Computed values

The Zn$_\text{Ni}$ defect in TiCoNi$_2$ (P4/mmm) (1/16 substitution) was studied in PBEsol, where its substitution energy equals 0.13 eV.
Within HSE06, the Cl$_\text{F}$ defect (site 3 of 4) in Ba$_2$WO$_3$F$_4$ (Cc) (1/16 substitution) is found to have an a-axis length of 11.55 angstrom, a unit-cell edge length b of 9.539 angstrom, a c lattice constant of 7.249 angstrom, an average distance from the dopant site to its 8 nearest neighbors of 3.093 angstrom and a change in cell volume per atom of 2.658 %.
In substituting for Ga (9-fold site) in MnGa5 (I4/mcm) (1 in 20) was studied in r²SCAN, where its substitution energy equals 0.17 eV.
Mg$_2$Cd$_3$S$_2$Se$_3$ (Cm) was studied in MACE-MPA-0+D3(BJ) (machine-learned potential), where its lowest Γ-point phonon frequency excluding acoustic modes (imaginary reported as negative) equals 28.03 cm^-1.
Within HSE06, the (11$\bar{2}$0) face of NiSiP$_2$ (P3m1) (d$_{slab}$ = 5.2 Å) (remark: doubtful) is found to have a calculated band gap of 0.32 eV.
Within r²SCAN, the (100) surface of Hf4GeSi (I422) (9.8 Å film) is found to have an average nearest-neighbor distance of 2.700 angstrom, a film thickness measured between the outermost atomic centers of 8.280 angstrom and a minimum atomic pair distance r$_{min}$ of 2.613 angstrom.
The neutral v$_\text{Hf}$ defect (next to 6 S) in Hf$_2$Sn$_3$S$_4$Se$_6$ (P3m1) (45-atom supercell) was studied in r2SCAN+D3(BJ), where its calculated HOMO-LUMO gap equals 0.038 eV.
Within OFR2, GeS (germanium(II) sulfide) (Amm2) is found to have a DOS within ~0.4 eV of E$_F$ of 0.076 states/eV per atom.